First-principles data

Q: What does DFT-r2SCAN give for Na2Tl2PdO6 (space group C2/m)?
A: The distance to the next valence band is 0.00 eV.

Q: What does DFT-r2SCAN give for Pr5O4(TeO3)2Br3 (space group C2/m)?
A: The distance to the next valence band is 0.00 eV.